| formula | system | method | remark | result |
|---|---|---|---|---|
| interfacial diffusion of N at the Mo(110)/TiN(111) coincidence interface with Ti-terminated TiN | matched at 14:13 surface cells, rotated by 0.8°, TiN strained by 0.2% and -2.7% | RPBE | the same calculation in r2SCAN missed its lab check; an idealized interface | E_m of interstitial N along [-111] 2.04 eV; E_m of interstitial N along [1-12] 2.04 eV |
| N diffusion along the Σ3 (110) twist grain boundary in bcc Mo | - | GGA-PBEsol | the same calculation in r2SCAN missed its lab check | E_m of interstitial N along [1-12] 1.69 eV; E_m of interstitial N along [1-1-1] 1.68 eV |